Calculated properties

crystal & symmetry & case & functional & remark & result & lab value \\
\hline
cubic Laves phase Co$_2$Ti & - & - & GGA-PBEsol & - & density of electronic states g(E) within roughly 0.2 eV on either side of the Fermi level 1.360 states/eV per atom & - \\
InPtLa & #189 & - & PW91 & - & density of electronic states g(E) within roughly 0.2 eV on either side of the Fermi level 0.702 states/eV per atom & - \\
Ru5Co & P-6m2 & - & GGA-PBE & - & density of electronic states g(E) within roughly 0.2 eV on either side of the Fermi level 0.889 states/eV per atom; DOS spin polarization near E$_F$ -2.98 %; max. atomic spin moment m$_s$ 1.282 μB & - \\
TaHfSi & #38 & [010] axis strained uniaxially by -3% & GGA-PBEsol & - & density of electronic states g(E) within roughly 0.2 eV on either side of the Fermi level 0.683 states/eV per atom & - \\
V$_2$S$_5$ & #65 & - & WC & - & density of electronic states g(E) within roughly 0.2 eV on either side of the Fermi level 0.525 states/eV per atom; DOS spin polarization near E$_F$ 16.90 %; max. atomic spin moment m$_s$ 0.562 μB & - \\
Li2MgSnGe2 & R3m & +1.6% biaxial strain in the (0001) plane, other dimensions held & GGA-PBE & - & density of electronic states g(E) within roughly 0.2 eV on either side of the Fermi level 0.174 states/eV per atom; energy relative to the unstrained structure 3.182 meV atom⁻¹; average in-plane normal stress (+ tensile, − compressive) 1.533 GPa & - \\
Hf$_2$HF & #115 & pressurized to 6 GPa & r²SCAN & - & density of electronic states g(E) within roughly 0.2 eV on either side of the Fermi level 0.458 states/eV per atom; ⟨v$_F$⟩ 3.504 10⁵ m/s & - \\
AuInSb$_2$ & #12 & - & r²SCAN & - & density of electronic states g(E) within roughly 0.2 eV on either side of the Fermi level 0.452 states/eV per atom & - \\
FeNi & #8 & ε$_{biax}$ = +2% in the (001) plane & GGA-PBE & - & density of electronic states g(E) within roughly 0.2 eV on either side of the Fermi level 0.780 states/eV per atom; DOS spin polarization near E$_F$ -57.14 %; max. atomic spin moment m$_s$ 2.726 μB; energy relative to the unstrained structure 6.086 meV atom⁻¹; average in-plane normal stress (+ tensile, − compressive) 4.292 GPa & unstrained Fe0.5Ni0.5 (alloy, Fm-3m): ordered moment 2.54 μB (single crystal, for Fe, 300 K, disordered, neutron scattering) \\
Ca$_2$OsLiO$_6$ & #225 & pressurized to 12 GPa & GGA-PBEsol & - & density of electronic states g(E) within roughly 0.2 eV on either side of the Fermi level 0.364 states/eV per atom & - \\
rutile-type IrO$_2$ & - & [110] axis strained uniaxially by -3% & r²SCAN & - & density of electronic states g(E) within roughly 0.2 eV on either side of the Fermi level 0.460 states/eV per atom; energy relative to the unstrained structure 15.51 meV atom⁻¹; uniaxial stress (+ tensile, − compressive) -15.97 GPa & - \\
WNbC & #156 & +1% uniaxial deformation along [11$\bar{2}$0], cell otherwise fixed & GGA-PBEsol & - & density of electronic states g(E) within roughly 0.2 eV on either side of the Fermi level 0.357 states/eV per atom; ⟨v$_F$⟩ 6.302 10⁵ m/s; energy relative to the unstrained structure 1.976 meV atom⁻¹; uniaxial stress (+ tensile, − compressive) 5.018 GPa & - \\
ScGdTe$_2$ & #166 & [1$\bar{1}$00] axis strained uniaxially by -0.8% & GGA-PBE & doubtful & density of electronic states g(E) within roughly 0.2 eV on either side of the Fermi level 1.005 states/eV per atom; DOS spin polarization near E$_F$ -44.18 % & - \\
α-ZrSi & - & applied [010]–[100] shear of +2.25% & DFT-LDA & - & density of electronic states g(E) within roughly 0.2 eV on either side of the Fermi level 0.263 states/eV per atom & - \\
ordered Ta$_{0.5}$Nb$_{0.5}$C & #187 & in the unit cell of TaNbN$_2$ & GGA-PBE & doubtful & density of electronic states g(E) within roughly 0.2 eV on either side of the Fermi level 0.243 states/eV per atom & - \\
NbAlCoNi & Pmmm & on the lattice of NbRuCoNi & GGA-PBE & - & density of electronic states g(E) within roughly 0.2 eV on either side of the Fermi level 1.071 states/eV per atom; ⟨v$_F$⟩ 2.502 10⁵ m/s; max. atomic spin moment m$_s$ 0.000 μB & - \\